Calculated properties

When a neutral interstitial Li atom in YGe$_{2}$TaO$_{8}$ (I$\bar{4}$) (24-atom cell) is calculated with PBEsol (remark: doubtful: two programs disagree under PBEsol), the total spin magnetic moment of the cell is 1 Bohr magnetons and the maximum local spin moment is 0.332 Bohr magnetons.
When a neutral Mg vacancy defect in MgBe$_{2}$N$_{2}$ (P$\bar{3}$m1) (45-atom cell) is calculated with TASK (remark: doubtful: the moment doesn't fit the electron count, so bands are partly filled on this k-mesh), the total spin magnetic moment of the cell is 0.667 Bohr magnetons and the maximum local spin moment is 0.019 Bohr magnetons.
When F substituting for O (site 7 of 8) in Ca2Ru3O8 (P1) (1 in 16) is calculated with r2SCAN+rVV10, the total spin magnetic moment of the cell is 7 Bohr magnetons and the maximum local spin moment is 1.307 Bohr magnetons.
When a substitutional Mg impurity at the Ge site in bismuth germanate (I$\bar{4}$3d) (1 in 6) is calculated with PBEsol, the total spin magnetic moment of the cell is 2 Bohr magnetons and the maximum local spin moment is 0.136 Bohr magnetons.
When Pb substituting for Ga in rhombohedral LaGaO3 (R-3c) (1 in 8) is calculated with PBEsol, the total spin magnetic moment of the cell is 0.997 Bohr magnetons and the maximum local spin moment is 0.191 Bohr magnetons.
When a neutral interstitial Cu atom in BaP$_{2}$O$_{4}$H$_{4}$ (Ccce) (44-atom cell) is calculated with PBEsol, the total spin magnetic moment of the cell is 1 Bohr magnetons and the maximum local spin moment is 0.664 Bohr magnetons.
We ran r2SCAN+rVV10 on a substitutional F impurity at the O site (site 6 of 12) in gamma-copper molybdate (1 in 24) and found that its total spin magnetic moment of the cell is 5 Bohr magnetons and its maximum local spin moment is 0.673 Bohr magnetons.
We ran r2SCAN+rVV10 on a substitutional Pb impurity at the Ga site (site 5 of 7) in Ga$_{7}$AlTe$_{4}$Se$_{4}$ (P3m1) (1 in 21) (remark: doubtful) and found that its total spin magnetic moment of the cell is 0.250 Bohr magnetons and its maximum local spin moment is 0.041 Bohr magnetons.
When Rh substituting for Ta in Ta2O5 (Cmmm) (1 in 12) is calculated with optB88-vdW, the total spin magnetic moment of the cell is 2 Bohr magnetons and the maximum local spin moment is 0.830 Bohr magnetons.
When a neutral K vacancy (10-fold site) in K2P3 (Fddd) (40-atom cell) is calculated with r2SCAN+D4, the total spin magnetic moment of the cell is 0.991 Bohr magnetons and the maximum local spin moment is 0.085 Bohr magnetons.
We ran mBEEF on In substituting for Y in Y2MnS4 (I41/amd) (1 in 8) and found that its total spin magnetic moment of the cell is 20 Bohr magnetons and its maximum local spin moment is 4.467 Bohr magnetons.
We ran r2SCAN+rVV10 on a substitutional Ag impurity at the vanadium site in TaVO$_{5}$ (Pnma) (1 in 4) and found that its total spin magnetic moment of the cell is 2 Bohr magnetons and its maximum local spin moment is 0.430 Bohr magnetons.
When a substitutional Re impurity at the Hf site in tetragonal strontium hafnate (I4/mcm) (1 in 8) is calculated with r2SCAN+rVV10, the total spin magnetic moment of the cell is 3 Bohr magnetons and the maximum local spin moment is 1.679 Bohr magnetons.
We ran HSE06 on Al on a lattice site (site 1 of 2) in graphite (carbon) (P6$_{3}$/mmc) (1 in 48) (remark: doubtful) and found that its total spin magnetic moment of the cell is 0.251 Bohr magnetons and its maximum local spin moment is 0.016 Bohr magnetons.
We ran r2SCAN+D3(BJ)-ATM on a substitutional Ta impurity at the Mo site in Nb$_{2}$Mo$_{2}$O$_{11}$ (R$\bar{3}$m) (1 in 4) and found that its total spin magnetic moment of the cell is 1 Bohr magnetons and its maximum local spin moment is 0.455 Bohr magnetons.
We ran r2SCAN on a neutral Sr vacancy defect in NaSr$_{4}$B$_{3}$N$_{6}$ (Im$\bar{3}$m) (28-atom cell) and found that its total spin magnetic moment of the cell is 1.997 Bohr magnetons and its maximum local spin moment is 0.116 Bohr magnetons.
We ran PBEsol on Mo on a lattice site in germanium (P$\bar{3}$m1) (1 in 36) and found that its total spin magnetic moment of the cell is 2 Bohr magnetons and its maximum local spin moment is 1.289 Bohr magnetons.
When a substitutional Sc impurity at the Zr site in MgLa$_{2}$ZrO$_{6}$ (P2$_{1}$/c) (1 in 4) is calculated with r2SCAN, the total spin magnetic moment of the cell is 1 Bohr magnetons and the maximum local spin moment is 0.094 Bohr magnetons.
We ran PBEsol on a neutral Ga vacancy defect in YGaF$_{6}$ (Fm$\bar{3}$m) (32-atom cell) and found that its total spin magnetic moment of the cell is 3 Bohr magnetons and its maximum local spin moment is 0.474 Bohr magnetons.
When a substitutional As impurity at the Se site in KCuSe (P6$_{3}$/mmc) (1 in 8) is calculated with HLE16 (remark: doubtful), the total spin magnetic moment of the cell is 0.431 Bohr magnetons and the maximum local spin moment is 0.104 Bohr magnetons.
We ran r2SCAN+rVV10 on a neutral O vacancy defect in BaFeO$_{6}$I (P312) (27-atom cell) (remark: not the ground state) and found that its total spin magnetic moment of the cell is 15 Bohr magnetons and its maximum local spin moment is 4.009 Bohr magnetons.
We ran HSE06 on a substitutional Na impurity at the In site in cubic indium phosphide (F$\bar{4}$3m) (1 in 16) (remark: doubtful) and found that its total spin magnetic moment of the cell is 0.250 Bohr magnetons and its maximum local spin moment is 0.021 Bohr magnetons.
We ran MS-B86bl on a neutral S vacancy (site 2 of 8) in VW2TaS8 (P3m1) (36-atom cell) (remark: doubtful) and found that its total spin magnetic moment of the cell is 1.923 Bohr magnetons.
When a substitutional Sb impurity at the Se site in MgZnSeTe (R3m) (1 in 7) is calculated with WC, the total spin magnetic moment of the cell is 1 Bohr magnetons and the maximum local spin moment is 0.428 Bohr magnetons.